Bi substituting for Si at the NiSi(001)/Si(001) interface, impurity sheet density 1.12×10¹⁴ cm⁻² by HSE06 (remark: a lone dopant may differ; an idealized interface; the same calculation in r2SCAN failed its lab check) -> barrier height for electrons (ΦB,n) 0.78 eV, ΦBp 0.37 eV
Nb3Si2(110) (P4/mbm)/InGaAs2(112) (P-4m2) [zincblende (110)] interface by r2SCAN+rVV10 (remark: this method failed a lab check: work of separation) -> W_sep 2.50 J/m^2
R-3m RbYS2(11-20) on C2/c SrGeO3(11-1) by r2SCAN+rVV10 -> W_sep 0.78 J/m^2, closest atomic contact across the interface 2.18 angstrom, interface dipole -0.49 eV
Pm-3m PaIr3(100) on P4/nmm LaOF(001) by r2SCAN+rVV10 -> closest atomic contact across the interface 2.24 angstrom, interface dipole -0.59 eV
Re(0001)/MgF2(100) interface by r2SCAN+rVV10 with HSE06 band edges -> electron barrier height 2.88 eV
LiB3O5(100) (Pna2_1)/LaAlO3(11-20) (R-3c) interface by r2SCAN+rVV10 -> W_sep 1.52 J/m^2, closest atomic contact across the interface 1.45 angstrom, interface dipole 0.15 eV
K2MgH4(001) (I4/mmm)/Nd2O2S(01-11) (P-3m1) heterojunction by r2SCAN+rVV10 with HSE06 band edges (remark: 4f levels left out) -> valence band offset (K2MgH4 relative to Nd2O2S) 0.54 eV, conduction band offset (K2MgH4 relative to Nd2O2S) 1.25 eV
interface between Zr3Si2 and GaSb(100) by r2SCAN with HSE06 band edges (remark: this method failed its lab check) -> electron barrier height 0.74 eV, hole barrier height -0.21 eV
Y in place of Ti at the interface of TiSi(111) on Si(001), 1.12×10¹⁴ per cm² by HSE06 (remark: an idealized interface; the same calculation in r2SCAN failed its lab check) -> ΔE_seg (TiSi bulk → interface) -1.55 eV, dopant-induced shift of the electron Schottky barrier 0.02 eV
copper interstitial at the interface between CoSi2(001) and Si(001), sevenfold structure, impurity sheet density 1.69×10¹⁴ cm⁻² by r²SCAN (remark: another sort of site lies lower; a lone dopant may differ; an idealized interface; this method failed its lab check) -> barrier height for electrons (ΦB,n) 0.49 eV, ΦBp 0.28 eV
CuTe(001) (Pmmn)/Cu2HgSiSe4(010) (Pmn2_1) interface by r2SCAN+rVV10 -> closest atomic contact across the interface 3.76 angstrom, interface dipole -0.07 eV
TaIr3(100) (Pm-3m)/TaC(100) (Fm-3m) interface by r2SCAN+rVV10 -> W_sep 3.74 J/m^2, closest atomic contact across the interface 2.02 angstrom, contact potential 1.53 eV
PbTiO3(100) (P4mm)/ScPtSb(100) (F-43m) heterojunction by r2SCAN+rVV10 with HSE06 band edges -> valence band offset (PbTiO3 relative to ScPtSb) -2.89 eV, conduction band offset (PbTiO3 relative to ScPtSb) -0.81 eV
Ir(111)/brookite-type TiO2(001) interface by r2SCAN+rVV10 with HSE06 band edges -> electron barrier height 1.00 eV
K2O(111) (Fm-3m)/Rb2Te(111) (Fm-3m) interface by r2SCAN+rVV10 -> W_sep 0.24 J/m^2, closest atomic contact across the interface 2.76 angstrom, interface dipole -0.51 eV
Cu2SnTe3(101) (Imm2)/Sb2TeSe2(0001) (R3m) interface by r2SCAN+rVV10 -> closest atomic contact across the interface 3.19 angstrom
Pt2Si3(0001) (P6_3/mmc)/ZrSiO4(100) (I4_1/amd) by r2SCAN+rVV10 with HSE06 band edges (remark: this method failed a lab check: a barrier's change between two metals on one substrate) -> electron barrier height 1.52 eV, hole barrier height 4.97 eV
BP(110) (F-43m)/CdTe(110) (F-43m) interface by r2SCAN+rVV10 -> W_sep 0.76 J/m^2, closest atomic contact across the interface 2.39 angstrom, interface dipole 0.93 eV
GaN channel with a Hf0.9In0.1O1.95 dielectric by r2SCAN with hybrid band edges (remark: a learned potential made the glass) -> valence band offset (GaN relative to Hf0.9In0.1O1.95) 1.193 eV
interface between LaIr5 and BAs(001) by r²SCAN -> interface energy per unit area -0.29 J/m^2
Ia-3 Sc2O3(100) on P2/c ScTaO4(010) by r2SCAN+rVV10 -> W_sep 1.47 J/m^2, closest atomic contact across the interface 2.03 angstrom, interface dipole 0.04 eV
interface between Zr and Si(100) by r2SCAN with HSE06 band edges -> electron barrier height -0.02 eV, hole barrier height 1.14 eV; vs measured: Zr on Si: Schottky barrier for electrons = 0.55 eV (n-type), Schottky barrier for holes = 0.55 eV ((111) face, p-type, polycrystalline contact, photoresponse)
Fm-3m NiSi2(110) on P4/nmm WO3(001) by r2SCAN+rVV10 with HSE06 band edges (remark: this method failed a lab check: a barrier's change between two metals on one substrate) -> electron barrier height -0.83 eV, hole barrier height 2.50 eV
In(101)/corundum-type In2O3(11−20) interface by r2SCAN+rVV10 (remark: this method failed a lab check: a work of adhesion's change between two substrates) -> W_sep 1.14 J/m^2, W_adh (upper limit 2 × metal surface energy) 1.03 J/m^2, contact angle θ 0 °
CdSe(110) (F-43m)/AgAlO2(10-10) (P6_3/mmc) interface by r2SCAN+rVV10 -> W_sep 0.62 J/m^2, closest atomic contact across the interface 2.16 angstrom, interface dipole 0.45 eV
PtSb(10-10) (P6_3/mmc)/BaZrO3(100) (Pm-3m) interface by r2SCAN+rVV10 -> closest atomic contact across the interface 2.12 angstrom, interface dipole 2.95 eV
Dy2O2Te(103) (I4/mmm)/BaTiO3(110) (P4mm) interface by r2SCAN+rVV10 -> W_sep 1.48 J/m^2, closest atomic contact across the interface 2.01 angstrom, interface dipole 0.32 eV
2D heterostructure HfS2/MoO3 by r2SCAN+rVV10 with HSE06 band edges (remark: unreliable, as it has next to no gap; this method failed a lab check: barrier for holes) -> valence band offset (MoO3 relative to HfS2) -2.485 eV
Ag(100) (Fm-3m)/ZnGa2Te4(100) (I-4) interface by r2SCAN+rVV10 -> closest atomic contact across the interface 2.70 angstrom, interface dipole -0.72 eV
interface between Mo2N and c-BN(001) by r2SCAN with HSE06 band edges (remark: this method failed its lab check) -> electron barrier height 3.94 eV, hole barrier height 1.85 eV
CoSi(111) (P2_13)/AlN(0001)A (P6_3mc) interface by r2SCAN+rVV10 (remark: this method failed a lab check: work of separation) -> W_sep 4.25 J/m^2
Cu2HgSiSe4(010) (Pmn2_1)/Mg2Ge(111) (Fm-3m) heterojunction by r2SCAN+rVV10 with HSE06 band edges -> valence band offset (Cu2HgSiSe4 relative to Mg2Ge) -1.23 eV, conduction band offset (Cu2HgSiSe4 relative to Mg2Ge) -0.61 eV